DFT results

formula  case  method  remark  nuclear quadrupole coupling constant C_Q of ⁶⁷Zn [MHz]  asymmetry parameter η of the electric field gradient tensor
reduced-density amorphous InGaZnO<sub>4</sub> (ρ = 5.53 g cm⁻³)  Zn atom (with a share of the trapped electrons; neighbours O at 1.99, 2.02 and 2.15 Å; nearest metal Ga at 2.44 Å; 2.67 Å from the defect) at an O vacancy holding one H (charge -1; as H on metal; the missing O was bonded to 2 In and 1 Zn; nearest metals In at 2.0 Å, In at 2.1 Å, Zn at 2.7 Å, Zn at 3.5 Å and In at 3.6 Å)  HSE06 on r2SCAN geometries  such values missed their lab check; a learned potential made the glass; it may ionize in a larger cell; metals trap two of the electrons, and in HSE06 such forms are almost never as stable as charge +1  38.9  0.15